First-principles data

HSE06 hybrid DFT gives Zr2TiSnO8 (C222) a formation energy of -3.02 eV per atom.